compound; system; method; remark; result
O-site Cl in amorphous In-Zn mixed oxide ([In]:[Zn] = 5:1); on O site, pre-defect bond distances to Zn/In/In = 1.90/2.09/2.22 Å, E_C − E_F = 0, w.r.t. ½Cl2 and ½O2; DD-PBE0; "a learned potential made the glass; not checked against measurements; one site in one model"; charged-state formation energy (q = +1) 0.97 eV
one N atom replacing one O atom in amorphous In-Ga-Zn oxide (In:Ga:Zn atomic ratio 3:1:1); on O site, pre-defect bond distances 1.87 Å to Ga and 2.18/2.25/2.30 Å to In, E_C − E_F = 0, w.r.t. ½N2 and ½O2; HSE06; "a learned potential made the glass; not checked against measurements, and a related check on crystals missed; one site in one model"; "charged-state formation energy (q = +1) 5.91 eV; charged-state formation energy (q = -1) 3.98 eV"
Al(CH3CH(CH2)CH3)2Cp adsorbed on Al-terminated θ-CuAl2(001); -; r2SCAN+rVV10//rev-vdW-DF2; the same calculation in rev-vdW-DF2 missed its lab check; "formation energy relative to gas-phase Al(CH3CH(CH2)CH3)2Cp -1.29 eV; formation energy, ΔE_form, using solid Al, CH4 gas and H2 gas as references 10.98 eV"
CH3CHCH on the (110) surface of tungsten; -; optB88-vdW//rev-vdW-DF2; "the same calculation in rev-vdW-DF2 missed its lab check; some starts fell apart, so it may be short-lived"; formation energy referenced to gas-phase CH4 and H2 1.17 eV